| Formula | System | Method | Remark | Relaxation energy in charge state +6, from the equilibrium geometry of charge state +5 [eV] | Relaxation energy in charge state +5, from the equilibrium geometry of charge state +6 [eV] |
|---|---|---|---|---|---|
| m-hafnium oxide | sulfur dopant on an oxygen site (S$_\text{O}$), 3-coordinate O site, mean O–Hf bond length 2.08 Å, spin-only moments 0 μB (charge +6) and 1 μB (charge +5), charge +6 in a higher-lying local minimum | HISS | it has rearranged away from the named sites; the same atoms are lower as another defect; one charge is never the lowest (negative U); an unsure charge correction; such values missed their lab check | 2.64 | 2.85 |